According to HSE06 hybrid DFT, Ge5SSeTe3 in Cm (-1% biaxial strain in the (001) plane) has a volume of 25.1 Å³/atom.